Computed values

The etch step (*O)3SiCl + HF(g) + H2O(g) → (*O)3SiF + HCl(g) + H2O(g) (HF replacing Cl, with H2O as the proton's relay) on SiO2(101) (α-cristobalite, 4.9 Cl/nm²) (1.63 nm² cell) was studied in r2SCAN+rVV10 (remark: charges from the smooth valence density), where its Bader charge of the reacting Si atom at the transition state equals 3.21 e, its Bader charge of the reacting Cl atom at the transition state equals -0.74 e, its Bader charge of the reacting F atom at the transition state equals -0.84 e and its Bader charge of the reacting O atom at the transition state equals -1.33 e.

Within transition-state theory on r2SCAN+rVV10, the reaction O-H* + HfCl4 → O-HfCl3* + HCl at a full inhibitor layer of hexanethiol (bound by HexSH + OH* → C6H13S* + H2O; 4.2 per nm²), less one molecule per cell, on amorphous HfO2 with 6.7 OH per 100 Å² of surface (1.19 nm² cell, gas at 10 Pa) (remark: not checked against measurements; a higher saddle may lie on the way; an unconfirmed saddle; one patch of a glass that a learned potential made; with estimated vibrations) is found to have an Arrhenius activation energy for reaction from the adsorbed state (250 °C) of 0.79 eV, a log10 of the pre-exponential factor for the reaction from the adsorbed state in s⁻¹ at 250 °C of 13.1, a log10 k_fwd (k_fwd in s⁻¹, adsorbed reactant) at 250 °C of 5.5, a log10 of the reverse rate constant in s⁻¹ at 250 °C of 9.4 and a lg of the reactive collision probability at the surface at 250 °C of 0.0.

Within HSE06 on r2SCAN geometries, an O atom (bonded to 2 Ga and 2 Zn; to 2 Ga and 1 Zn without the defect; 2.74 Å from the defect) at interstitial H (charge -1; as H on metal; nearest metals Ga at 1.6 Å, Zn at 3.0 Å, In at 3.0 Å, Zn at 3.1 Å and Ga at 3.2 Å) in amorphous InGaZnO4 (cooled at 270 K/ps) (remark: such values missed their lab check; a learned potential made the glass; usually not the lowest form at this charge; includes a lasting rearrangement of the glass) is found to have a ¹⁷O NMR quadrupolar coupling parameter C_Q of -3.25 MHz.

Within RPBE on rescaled r2SCAN geometries, a substrate-free layer, 0.45 nm thick, parallel to the (100) plane of NiSi2 (Fm-3m) (3 atomic layers, both faces Si-terminated, 300 K, current along [001]) (remark: not checked against measurements) is found to have a ballistic-limit G/W of 8.82 G₀/nm, a ballistic Landauer conductance per cross-sectional area G/A of 1.50 ×10¹⁵ S/m², a ballistic conductance per unit area relative to bulk of 2.63 and a relative conductivity σ/σ_bulk (constant-τ approximation, same τ for both) of 3.31.

the gas-phase reaction ZnCl2(thf) → ZnCl2 + THF (thf: tetrahydrofuran) was studied in CCSD(T)//PBE0-D3(BJ) (remark: not checked against measurements), where its bond dissociation enthalpy, ΔH_298 equals 87.2 kJ/mol.

the reaction Rh(MeCp)(chd)(g) + 5/4 HCHO(g) → Rh(s) + 2 C6H6(g) + 5/4 CO(g) + 11/4 H2(g) (chd: 1,3-cyclohexadiene) was studied in ωB97M(2) with measured sublimation enthalpies (remark: the same calculation in ωB97M-V missed its lab check), where its change in enthalpy on reaction, ΔH, at 298 K equals -0.07 eV.

An In atom (bonded to 6 O; 2.72 Å from the defect) at an O vacancy (charge +2; the missing O was bonded to 4 In; nearest metals In at 2.1 Å, In at 2.3 Å, In at 2.6 Å, In at 2.7 Å and Zn at 3.0 Å) in amorphous InZnO_x (In/Zn = 1/1) was studied in r2SCAN meta-GGA (remark: not checked against measurements; a learned potential made the glass; includes a lasting rearrangement of the glass; without the cell's charged background, about 0.2 eV higher per unit of positive charge; with the core hole its sign may differ), where its In 1s binding energy shift in the initial-state approximation, relative to the In mean in the pristine film equals -0.22 eV and its initial-state ΔBE(In 1s) vs. the same atom without the defect equals -0.18 eV.

Within transition-state theory on ωB97M(2)//PBE0-D3(BJ), the gas-phase reaction SiEtF3 → SiHF3 + C2H4 (remark: not checked against measurements) is found to have a common logarithm of the unimolecular rate coefficient in the high-pressure limit (s⁻¹), 200 °C of -27.8, a common logarithm of the unimolecular rate coefficient in the high-pressure limit (s⁻¹), 300 °C of -20.7 and a common logarithm of the unimolecular rate coefficient in the high-pressure limit (s⁻¹), 400 °C of -15.7.

Within a collision-limit estimate on PBE0-D3(BJ), the gas-phase reaction Ge(SiH3)4 → Ge(SiH3)3 + SiH3 (remark: not checked against measurements) is found to have an upper limit of log10 k∞ (k∞ in s⁻¹) at 200 °C of -12.2, an upper limit of log10 k∞ (k∞ in s⁻¹) at 300 °C of -6.8 and an upper limit of log10 k∞ (k∞ in s⁻¹) at 400 °C of -2.9.

The etch step (*Si)3SiH + HCl(g) → (*Si)3SiCl + H2(g) (HCl replacing H) on Si(111), with one H on each top Si atom (1.15 nm² cell) was studied in RPBE//r2SCAN+rVV10 (remark: r2SCAN+rVV10 missed its lab check on barriers), where its intrinsic activation energy (relative to the adsorbed reactant) equals 1.52 eV, its transition-state energy vs. reactants at infinite separation equals 1.57 eV, its reverse activation energy from the adsorbed products equals 2.21 eV and its maximum energy climb along the path through desorption, from any state to a later one equals 1.57 eV.

lone titanium atom on a free-standing one-layer 1T-PtSe2 membrane with one missing Se atom in the top face was studied in rev-vdW-DF2 on r2SCAN+rVV10 geometries (remark: the same calculation in r2SCAN+rVV10 missed its lab check; a lower state that displaces an atom of the sheet isn't counted), where its maximum binding energy over all sites, relative to the free atom (positive = bound) equals 6.36 eV.

Within HSE06 hybrid DFT, the Na_Si defect in zinc-blende SiC (neutral, 3 unpaired electrons) (remark: from a small supercell, whose images affect the defect strongly) is found to have an interatomic separation r(Na-C) for the 4 C atoms closest to Na of 2.19 Å and a force constant k of the Na–C stretch (4 nearest C atoms) of 5.6 eV/Å².

Within scalar-relativistic MP2, an isolated pair of neutral N and Hf atoms (lowest electronic state found, head-on collision, by centre-of-mass energy) (remark: not checked against measurements; lacks spin-orbit coupling, which matters here) is found to have a closest-approach distance at 1 eV of 1.314 Å, a closest-approach distance at 3 eV of 1.278 Å, a closest-approach distance at 10 eV of 1.186 Å and a closest-approach distance at 30 eV of 1.042 Å.

two-layer PtSe2 with antiparallel alignment and atomic planes ordered AbC AcB from bottom to top (under a vertical pressure of 4 GPa, sites lettered from the bottom, anions in capitals) was studied in optB86b-vdW (remark: not checked against measurements), where its VBM relative to the vacuum level above equals -4.981 eV and its conduction band edge Ec relative to the vacuum level on the upper side equals -4.643 eV.

HfV2H4 (I41/a) (r2SCAN structure) was studied in LAK, where its ρ₀λ product along a (constant mean free path approximation) equals 12.9 ×10⁻¹⁶ Ω m², its ρ₀λ product along c (constant mean free path approximation) equals 17.7 ×10⁻¹⁶ Ω m² and its constant-mean-free-path ρλ (harmonic mean over the three principal axes) equals 14.2 ×10⁻¹⁶ Ω m².

Within r2SCAN+rVV10 with HSE06 band edges, interstitial Si in h-BN (P63/mmc) (remark: a lower state may be missing; such peaks were too low in GaN) is found to have a luminescence peak if a centre of charge +1 captures an electron radiatively of 1.53 eV.

an isolated B⁰–Se⁰ atom pair (lowest electronic state found) was studied in scalar-relativistic r2SCAN, where its energy of the second-lowest electron configuration found relative to the lowest at r = 0.45 Å equals 0.65 eV, its energy of the second-lowest electron configuration found relative to the lowest at r = 0.5 Å equals 0.60 eV, its energy of the second-lowest electron configuration found relative to the lowest at r = 0.6 Å equals 0.53 eV and its energy of the second-lowest electron configuration found relative to the lowest at r = 0.7 Å equals 0.86 eV.

Within r2SCAN-D4/SMD//B3LYP-D4, aqueous-phase Ge–F scission of Ge(OH)3-F by H3PO4 (3 further explicit waters, etchant at 1 mol/L, associative path) (remark: this method missed its lab check) is found to have a Gibbs free energy barrier at 25 °C (largest rise from the reactants or any preceding minimum) of 38.0 kJ/mol and a common logarithm of the transition-state theory (TST) rate per bond per second in 1 molar etchant at 25 °C of 6.1.

Within PBEsol + defect scattering theory, the V_Si defect in TiSi2 (Fddd) (with a the shortest axis and c the longest) (remark: not checked against measurements) is found to have a Δρ0,avg/c in the dilute limit of 28.5 μΩ cm per at.%.

Within r2SCAN meta-GGA, an O atom (bonded to 1 In, 1 Ga and 2 Zn; 3.79 Å from the defect) at interstitial H (charge -1; as a hydroxyl; nearest metals Zn at 2.4 Å, Ga at 2.5 Å, Ga at 2.6 Å, In at 2.8 Å and Ga at 2.8 Å) in amorphous In-Ga-Zn oxide (In:Ga:Zn = 2:1:2) (remark: such values missed their lab check; a learned potential made the glass; the structure isn't a minimum in HSE06; it may ionize in a larger cell; metals trap two of the electrons, and in HSE06 such forms are almost never as stable as charge +1; includes a lasting rearrangement of the glass; the sign means little, as η is near 1) is found to have a ¹⁷O NMR quadrupolar coupling parameter C_Q of -2.21 MHz and an EFG tensor asymmetry of 0.96.

Within vdW-DF2, propene adsorbed on bare Cu(111) (coverage 1.14 per nm², intact) (remark: the same calculation in r2SCAN+rVV10 missed its lab check) is found to have an adsorption energy (negative if bound) of -0.30 eV.

Within r2SCAN meta-GGA, the nitrogen vacancy at the (0001) I2 stacking fault in GaN (P63mc) (charge +1) (remark: not checked against measurements) is found to have a dopant segregation energy at the site closest to the fault plane, taken from the side of the polar fault with the lower dopant energy, negative values meaning segregation is favored of 0.049 eV and a minimum segregation energy over sites near the planar fault, for the side of the polar fault on which the defect has the lower energy, negative if bound to the fault of 0.017 eV.

Within rev-vdW-DF2//r2SCAN+rVV10, atomic oxygen adsorbed on the GaAs(110) surface with one OH on each topmost Ga atom and one H on each topmost As atom (coverage 0.74 per nm²) (remark: not checked against measurements; the surface is metastable, as it has a lower form; at best metastable, as a reacted form is lower in r2SCAN+rVV10; a bond of the surface opens) is found to have an adsorption energy (negative if bound) of -4.58 eV and an adsorption energy referenced to half a gas-phase O2 molecule of -1.50 eV.

the aqueous cleavage of the Si-Cl bond of SiH3-Cl by acid hydrolysis with H3O⁺ (3 further explicit waters, etchant at 1 mol/L, associative path) was studied in B3LYP-D4/C-PCM (remark: this method missed its lab check; probably too high, as the hydronium must stay beside the bond), where its increase in Gibbs energy at 25 °C across the pair of points setting the barrier in ωB97M-V equals 67.1 kJ/mol.